Calculated properties

Q: What does PBEsol give for FeAl (space group Imma)?
A: The total magnetic moment per atom is 0.82 μ_B/atom.

Q: What does PBEsol give for NiAg3 (space group Pmmm)?
A: The density of states N(E) averaged over approximately EF ± 0.2 eV is 0.527 states/eV per atom, the average Fermi velocity is 4.835 10⁵ m/s, the Hill-averaged shear modulus GH is 34.11 GPa, the aggregate Young's modulus Y (VRH) is 94.51 GPa, the ν_VRH is 0.385 and the aggregate compressional wave velocity VP is 4.167 km s⁻¹.

Q: What does PBEsol give for Ag2AlGaS4 (space group I-4)?
A: The C13 is 63.84 GPa, the C33 is 86.93 GPa, the C44 is 26.28 GPa, the ν_VRH is 0.367, the aggregate compressional wave velocity VP is 4.823 km s⁻¹ and the isotropic aggregate VS is 2.211 km s⁻¹.

Q: What does PBEsol give for HfTeH2 (space group I4mm)?
A: The Hill-averaged shear modulus GH is 62.43 GPa, the aggregate Young's modulus Y (VRH) is 151.0 GPa, the C11 is 219.0 GPa, the C12 is 20.61 GPa, the C13 is 36.65 GPa and the C33 is 157.7 GPa.